Calculated properties

HSE06 predicts that KCoZrS3 in P21/m, no. 11 has a computed minimum vertical gap between the valence and conduction bands of 1.16 eV.
r²SCAN+rVV10 gives K5PPo in P4/mmm a computed minimum vertical gap between the valence and conduction bands of 0.62 eV and a computed band gap with SOC of 0.59 eV.
HSE06 predicts that C13H9NO4 in P-1, no. 2 has a computed minimum vertical gap between the valence and conduction bands of 1.62 eV and a computed band gap with SOC of 1.59 eV.
HSE06 gives ordered ZnGe0.5Si0.5N2 in I-4, no. 82 a computed minimum vertical gap between the valence and conduction bands of 4.01 eV and a computed band gap with SOC of 4.00 eV.
r2SCAN predicts that SmYb4O(BO3)3 in Cm, no. 8 (remark: 4f levels left out) has a computed minimum vertical gap between the valence and conduction bands of 0.07 eV and a computed band gap with SOC of 0.00 eV.
r²SCAN+U+rVV10 predicts that RbFe2SnBr8 in P1, no. 1 has a computed minimum vertical gap between the valence and conduction bands of 1.55 eV and a computed band gap with SOC of 1.52 eV.
HSE06 gives Tl4Sn5Sb8Se24 in C2/m, no. 12 a computed minimum vertical gap between the valence and conduction bands of 0.34 eV.
HSE06 gives Fr2NaBi in P63/mmc, no. 194 a computed minimum vertical gap between the valence and conduction bands of 0.29 eV and a computed band gap with SOC of 0.00 eV.
HSE06 gives C13H15ClO in P-1, no. 2 a computed minimum vertical gap between the valence and conduction bands of 3.52 eV and a computed band gap with SOC of 3.51 eV.
HSE06 gives PrDyO2(OH)2 in Pm (remark: 4f levels left out) a computed minimum vertical gap between the valence and conduction bands of 5.47 eV.
HSE06 gives Ag3IrO4 in P4122 a computed minimum vertical gap between the valence and conduction bands of 1.03 eV.
HSE06 gives ordered Sr0.25Ca0.75HfO3 in Pm, no. 6 a computed minimum vertical gap between the valence and conduction bands of 6.07 eV, a computed band gap with SOC of 5.99 eV and a computed direct band gap with SOC of 5.99 eV.